Simulation summary

| compound | case | theory | remark | result |
|---|---|---|---|---|
| bare Ru(0001) | reaction SiMe3(OMe) → C4H11OSi* + H* (by C-H scission; SiMe3(OMe) = methoxytrimethylsilane), 1.01 nm² cell | RPBE//r²SCAN+rVV10 | r2SCAN+rVV10 missed its lab check on barriers | ΔE‡ (from the adsorbed state) 0.67 eV; apparent activation energy relative to the separated reactants 1.31 eV |
| AlN (10$\bar{1}$0) surface, NH$_2$:Al = 1:1 and H:N = 1:1 in the top layer, NH$_2$ on Al and H on N | reaction N-H* + Hf(NMe2)4 → N-Hf(NMe2)3* + HNMe2 (first ligand exchange), 0.93 nm² cell | r²SCAN+rVV10 | this method missed its lab check on barriers; a higher saddle may lie on the way; crowded by its periodic images | transition-state energy relative to the adsorbed state 0.71 eV; TS energy vs. separated reactants -0.38 eV; reverse activation barrier measured from the adsorbed final state 0.82 eV; maximum uphill energy along the full pathway through desorption, from any state to any later one 0.71 eV |
| six-coordinate site of α-AlF$_3$(01$\bar{1}$2) | ligand transfer F* + TiCl4 → Cl* + TiFCl3, which hands Cl to a top Al atom (originally bonded to 6 F), 1.92 nm² cell | ωB97M-V//r²SCAN+rVV10 | r2SCAN+rVV10 missed its lab check on barriers; a higher saddle may lie on the way; a lower path may exist | ΔE‡ relative to the adsorbed state 1.36 eV; E$_{TS}$ relative to the separated reactants -0.19 eV; reverse reaction barrier with the products still adsorbed 0.85 eV; effective activation energy E$_a$,eff (largest uphill climb from any state to a later one, desorption included) 1.62 eV |
| hydroxylated α-cristobalite SiO$_2$(101) with 4.9 single silanols per nm² | reaction O-SiMe3* + InMe3 → O-InMe2* + SiMe4 (inhibitor's displacement; following O-H* + SiMe3(NMe2) → O-SiMe3* + HNMe2; the grafted Si is bonded to one O of the surface), 1.63 nm² cell | ωB97M-V//r²SCAN+rVV10 | not checked against measurements | transition-state energy relative to the adsorbed state 2.29 eV; TS energy vs. separated reactants 1.35 eV; reverse activation barrier measured from the adsorbed final state 2.08 eV; maximum uphill energy along the full pathway through desorption, from any state to any later one 2.29 eV |
| otherwise clean 1 ML Ge/Si(001)-(2×1) | reaction SiHCl* → Si* + HCl(g) (elimination from an adsorbed fragment; the group's Cl leaves with one of its own H atoms) bridging neighbouring atoms of two dimers in one row (Ge and Ge), 2.36 nm² cell | RPBE//r²SCAN+rVV10 | not checked against measurements; a lower path may exist; the products lie above the transition state; the saddle covers only part of the step | activation energy relative to the initial point of the path 1.09 eV; maximum uphill energy along the full pathway through desorption, from any state to any later one 1.30 eV |
| a-Al$_2$O$_3$ (7.2 OH/nm²) | reaction C2F3O2* + H2 → CF3COOH + H* at a full inhibitor layer of CF3COOH (bound by CF3COOH + OH* → C2O2F3* + H2O; 3.6 per nm²), 1.11 nm² cell | r²SCAN+rVV10 | this method missed its lab check on layers' densities and losses; one patch of a glass that a learned potential made; the slab has a lower form | ΔE‡ (from the adsorbed state) 1.95 eV; apparent activation energy relative to the separated reactants 1.80 eV; reaction energy from the separated reactants to the adsorbed products 1.23 eV; E(separated products) − E(separated reactants) 2.17 eV; E$_{des}$ of the gaseous product 0.93 eV |
| Si(001)-(2×1) with H on the surrounding sites and one subsurface Ga atom right under the reaction site | reaction B2H6(g) → BH3* + BH3(g) (dissociative adsorption) at the two atoms of one dimer (bare Si and bare Si), 2.36 nm² cell | rev-vdW-DF2//r²SCAN+rVV10 | r2SCAN+rVV10 missed its lab check on barriers; a lower path may exist; no saddle was found | transition-state energy relative to the adsorbed state 1.37 eV; maximum uphill energy along the full pathway through desorption, from any state to any later one 1.37 eV |
| bare monoclinic HfO2(001) | etch step (*Cl)3(*O)(*OH)HfCl → the surface without it + HfCl4(g) (HfCl4 leaving; once the site has reacted with 4 HCl), 1.06 nm² cell | rev-vdW-DF2//r²SCAN+rVV10 | not checked against measurements; a lower path may exist; it's only for a move to another site; the saddle may be that of another motion; the surface is metastable, as it has a lower form | barrier height above an intermediate 0.40 eV; reverse reaction barrier with the products still adsorbed 1.51 eV; effective activation energy E$_a$,eff (largest uphill climb from any state to a later one, desorption included) 2.24 eV |
| dimerized Si(100)-(2×1) with one terminal Si-H bond per dimer atom | etch step (*Si)2(*SiH)SiF + HF(g) → (*Si)(*SiH)SiF2 + *SiH (HF breaking the Si-Si back bond; biaxially strained by +2%), 1.23 nm² cell | RPBE//r²SCAN+rVV10 | r2SCAN+rVV10 missed its lab check on barriers | intrinsic activation barrier (referenced to the adsorbed reactants) 1.55 eV; E$_{TS}$ (relative to separated reactants) 1.46 eV; backward barrier 1.89 eV |
| bare anatase TiO$_2$(101) surface | etch step SF6(g) → F (on 1 Ti) + SF5 (on 1 O) (SF6 breaking its S-F bond), 1.16 nm² cell | HSE06-D3(BJ)//r²SCAN+rVV10 | not checked against measurements | ΔE‡ relative to the adsorbed state 2.71 eV; E$_{TS}$ relative to the separated reactants 2.37 eV; barrier height for the reverse reaction 3.59 eV; overall energy barrier (largest energy rise from any state to any later state) 2.71 eV |
| bare bixbyite In2O3(111) | ligand transfer O* + BBr3 → O-BBr2* + Br*, which hands Br to a top In atom (originally bonded to 5 O), 1.78 nm² cell | rev-vdW-DF2//r²SCAN+rVV10 | not checked against measurements; a higher saddle may lie on the way; the barrier may be largely the molecule's release from another site; the ligand ends on another atom; the saddle covers only a later part of the step | ΔE‡ relative to the adsorbed state 0.89 eV; E$_{TS}$ relative to the separated reactants -1.57 eV |
| amorphous Si$_2$N$_2$O (1.7 NH$_2$/nm², 3.4 OH/nm², 3.4 NH/nm²) | reaction N-H* + Hf(NMe2)4 → N-Hf(NMe2)3* + HNMe2 (Hf(NMe2)4 = tetrakis(dimethylamido)hafnium), 1.18 nm² cell | HSE06-D3(BJ)//r²SCAN+rVV10 | r2SCAN+rVV10 missed its lab check on barriers; crowded by its periodic images; its edge-sharing tetrahedra may be unusually reactive; one patch of a glass that a learned potential made; the adsorbed molecule has a nearly broken bond; the saddle may be that of another motion; the slab has a lower form | ΔE‡ (from the adsorbed state) 0.35 eV |